Calculated properties

[r2SCAN] Ti4VIr3 in #47, Ir-193 Moessbauer spectrometry: site-averaged isomer shift δ_IS (rel. to Ir metal) = 1.47 mm/s
[r2SCAN] MoFeCo6 in #123: interband part of Im ε(ω) at a photon energy of 3 eV = 24, interband part of Im ε(ω) at a photon energy of 5 eV = 6.0